Computed values

| compound | symmetry | case | method | result |
|---|---|---|---|---|
| Pt3Si | I4/mcm | - | DFT (PBEsol) | electronic density of states near the Fermi level (within about 0.4 eV) 0.384 states/eV per atom |
| Mg-V-Pd compound MgVPd14 | P4/mmm | Ag atom occupying a Pd lattice site (site 1 of 5), 1 in 28 | DFT (PBEsol) | electronic density of states near the Fermi level (within about 0.4 eV) 1.152 states/eV per atom; spin polarization near EF 5.53 %; maximum atom-resolved spin moment 0.550 Bohr magnetons |
| titanium vanadium aluminum nitride (Ti3VAl2N2) | P3m1 | (11-20)-oriented surface, 7.3 Å film | r2SCAN+D3(BJ) | electronic density of states near the Fermi level (within about 0.2 eV) 0.593 states/eV per atom |
| zirconium titanium nitride (Zr3TiN4) | Cmmm | neutral Ti vacancy, 32-atom cell | r2SCAN+SOC | electronic density of states near the Fermi level (within about 0.4 eV) 0.309 states/eV per atom |